Simulation summary

According to harmonic transition-state theory on r2SCAN+rVV10//rev-vdW-DF2, dissociation of adsorbed AlBrCl2 into AlBrCl* and Cl* on Al-terminated Al3Ti(110) (remark: the same calculation in rev-vdW-DF2 missed its lab check on barriers) has a log10 of the forward rate constant in s⁻¹ (200 °C) of 10.1, a log10 of the forward rate constant in s⁻¹ (300 °C) of 10.5, a log10 of the forward rate constant in s⁻¹ (400 °C) of 10.9, a log10 of the backward rate constant in s⁻¹ (300 °C, per site at unit coverages) of 11.7 and a log10 of the reaction probability per collision from the gas (300 °C) of 0.0.
According to DD-PBE0, oxygen vacancy in amorphous indium–gallium–zinc oxide (In:Ga:Zn atomic ratio 4:2:3) (168-atom sample no. 4, Fermi level at the conduction band minimum, against ½O2) (remark: a learned potential made the glass; not checked against measurements) has a lowest formation energy plus long-range migration barrier (charge +2) of 3.99 eV.
At the r2SCAN meta-GGA level, an O atom (bonded to 2 In and 1 Ga; 3.99 Å from the defect) at an O vacancy (charge +2; the missing O was bonded to 3 In; nearest metals In at 2.3 Å, In at 2.5 Å, In at 2.6 Å, In at 2.6 Å and Ga at 3.5 Å) in amorphous In-Ga oxide (In:Ga = 3:1) (remark: not checked against measurements; a learned potential made the glass; without the cell's charged background, about 0.2 eV higher per unit of positive charge; with the core hole its sign may differ) shows an initial-state O 1s binding-energy shift (relative to its element's mean in the defect-free film) of -0.06 eV and an initial-state O 1s binding-energy shift (relative to the same atom without the defect) of -0.17 eV.
According to rev-vdW-DF2, the reaction CH3N* → CH3* + N* on Ni/Si-terminated NiSi(111) has a C-N distance in the transition state (breaking bond) of 2.07 Å, a magnitude of the transition state's imaginary frequency (rigid slab) of 562 cm-1, a net Bader charge on the adsorbate in the transition state of -1.79 e and a zero-point correction to the forward barrier of -0.12 eV.
According to ωB97M-V//r2SCAN+rVV10, the reaction Hf(NEtMe)4 → Hf(NEtMe)3* + NEtMe* (opening one of the surface's Si-Si bonds; Hf(NEtMe)4 = tetrakis(ethylmethylamido)hafnium) on Si(100)-(2×1), with one H on each dimer atom (1.18 nm² cell) (remark: not checked against measurements) has a reaction energy (from the separated reactants to the adsorbed products, with the surface annealed) of -0.48 eV.
At the transition-state theory on r2SCAN+rVV10 level, tetrakis(dimethylamido)hafnium adsorbed on a full inhibitor layer of thiophene (bound by thiophene → C4H4S*; 2.7 per nm²) on pristine W(110) (1.48 nm² cell, gas at 10 Pa) (remark: not checked against measurements; with estimated vibrations) shows a log10 of the equilibrium fractional coverage by the intact molecule, ignoring reactions (250 °C) of -6.6.
At the transition-state theory on rev-vdW-DF2//r2SCAN+rVV10 level, the reaction O-GaEt2* + H2O → O-GaEt(OH)* + C2H6 (co-reactant's ligand exchange; following O-H* + GaEt3 → O-GaEt2* + C2H6; the grafted Ga is bonded to one O and one OH of the surface) on α-cristobalite SiO2(101) with 4.9 single silanols per nm² (1.63 nm² cell) (remark: r2SCAN+rVV10 missed its lab check on barriers) shows a log10 of the rate constant of crossing the barrier in s⁻¹ (from the adsorbed state, 300 °C) of 3.3 and a log10 of the rate constant of crossing the barrier in s⁻¹ (from the adsorbed state, 400 °C) of 4.6.
At the r2SCAN meta-GGA level, an interstitial Sr atom in fluorinated silicate glass (SiOF) containing 7% F (charge 0, mean over cells' lowest sites) (remark: the glass is a bond-switching model) shows a Bader charge of Sr of 1.70 e and a net spin moment of 0 μB.